amorphous SiO2 with 4.1 OH per nm², reaction O-H* + O-SiH(NMe2)2* → (O)2SiH(NMe2)* + HNMe2 (later ligand exchange; following O-H* + SiH(NMe2)3 → O-SiH(NMe2)2* + HNMe2; the grafted Si is bonded to one O of the surface), 1.45 nm² cell by HSE06-D3(BJ)//r²SCAN+rVV10 (remark: r2SCAN+rVV10 missed its lab check on barriers; one patch of a glass that a learned potential made) -> activation energy 0.61 eV, reverse activation energy from the adsorbed products 0.72 eV
Si0.5Ge0.5(100), with OH on each dimer's Si and H on its Ge, on alternate sides of the row, band of the Si-O stretch of OH bonded to Si (mixed with the motion of the slab's own bonds; bend of OH bonded to Si; the higher in wavenumber of 2 such; one mode per cell), A_cell = 1.2 nm² by DFT-PBEsol (remark: not checked against measurements; one random arrangement of the alloy) -> integrated IR absorption intensity per cell, polarised along the surface normal 0.2 km/mol